Computed values

[r2SCAN + transition-state theory] interstitial hydrogen in low-density amorphous InGaZnO4 (5.24 g/cm³), 168-atom sample no. 3 (remark: a learned potential made the glass; the activation energy is too high, to judge by measurements): E_a of defect diffusion in charge state +1, 100–400 °C = 0.98 eV, log₁₀(D₀ / cm² s⁻¹) for charge state +1, 100–400 °C = -3.1